Computed values

With DFT (PBEsol), we obtain for P on the Te site (site 1 of 4) in SnGe4SeTe4 [#8] (1 out of 12) a substitution energy of 0.61 eV.
Calculations on vanadium on the Zr site in ordered Hf0.5Zr0.5N [#187] (1 out of 9) with SevenNet-0 (machine-learned potential) yield a substitution energy of 1.94 eV.
In the lab, SnS (Pnma) shows an electron affinity of 3.65 eV (single crystal, 300 K, XPS and IPES). With PBE0@PBE, we obtain for a (010) slab of tin monosulfide [#62] (8.0 Å thick film) an electron affinity of 3.55 eV.
Calculations on a (100) slab of epsilon-Au3In (9.4 Å thick film) with DFT-LDA yield a work function of 5.19 eV.
Calculations on a neutral Nb-on-Li antisite in ferroelectric lithium niobate (40-atom supercell) with DFT (PBE) (remark: doubtful) yield a largest spin moment on one atom of 0.467 μB.
With revPBE, we obtain for Cu substituting for Mn (site 1 of 2) in Mn3O4 [I41/amd] (1 in 12) (remark: not the ground state) a substitution energy of 1.80 eV.
With DFT (PBEsol), we obtain for a neutral vacant Mo site in HfZrWMo3 [#160] (24-atom supercell) a density of states within about 0.4 eV of the Fermi level of 0.779 states/eV per atom.
Calculations on Zr3MoC4 [C2/m] with PET-OMAD-S (machine-learned potential) (remark: without LO-TO splitting) yield a top optical phonon of 677 cm-1.